LAU-framework SiO2 at a temperature of 290 K and a pressure of 3 bar, 20% xenon in krypton, pressure swing down to 0.02 bar by the DFT code (rVV10) → swing capacity 0.143 mmol/g